compound & system & functional & remark & energy of the segregated solute minus that of the solute on a substitutional site in bulk MoSi2 [eV] \\
\hline
W replacing Mo at the (114)[1-10] STGB in C11b MoSi2 & Mo substitutional site, 0.5 Å off the boundary plane, 1 solute/0.81 nm² & r2SCAN & not checked against measurements & 0.02 \\